Simulation summary

GGA-PBE run on NbZrO4 [P4/nbm] finished: heat of formation = -2.88 eV/atom
rSCAN run on InGa2AlSb4 [P1], P1 order with 56% unlike pairs (remark: doubtful: it includes the strain energy of another functional's geometry) finished: heat of formation = -0.23 eV/atom
GGA-PBEsol run on Ruddlesden–Popper Ba3Zr2O7 finished: heat of formation = -3.27 eV/atom
PBE+D3(BJ) run on NbW2MoS8 [Pmm2] finished: heat of formation = -1.01 eV/atom
GGA-PBEsol run on ZrGeSi2O8 [P1] finished: heat of formation = -2.64 eV/atom
r²SCAN run on Li2InAlTe4 [I-4] (remark: doubtful: it includes the strain energy of another functional's geometry) finished: heat of formation = -0.83 eV/atom
TPSS run on GeSc2SeTe3 [Imm2] (remark: doubtful: it includes the strain energy of another functional's geometry) finished: heat of formation = -0.95 eV/atom
GGA-PBEsol run on KRbMn2F6 [Fm-3m] finished: heat of formation = -2.55 eV/atom
LAK run on nordenskiöldine (CaB2SnO6) finished: heat of formation = -2.71 eV/atom
r²SCAN run on WTiAl10 [P312] (remark: doubtful: it includes the strain energy of another functional's geometry) finished: heat of formation = -0.19 eV/atom
PBE+D3(BJ) run on 4H-ZnS [P6_3mc] (remark: doubtful: it includes the strain energy of another functional's geometry) finished: heat of formation = -0.91 eV/atom [measured: ZnS (phase not stated): formation enthalpy -202.9 kJ/mol (298.16 K)]
rSCAN run on 2H-SiC, started as wurtzite (remark: doubtful: it includes the strain energy of another functional's geometry) finished: heat of formation = -0.35 eV/atom [measured: SiC (cubic, beta, F-43m): formation enthalpy -65.3 kJ/mol (298.15 K)]